Simulation summary

La3Hg (No. 221) by r2SCAN meta-GGA → formation enthalpy -0.24 eV atom⁻¹
TlBiO3 (R-3) by r2SCAN meta-GGA → formation enthalpy -0.90 eV atom⁻¹
Cd31NiSe32 (P-1) by r2SCAN meta-GGA → formation enthalpy -0.64 eV atom⁻¹
ThRh4B4 (No. 137) by r2SCAN meta-GGA → formation enthalpy -0.63 eV atom⁻¹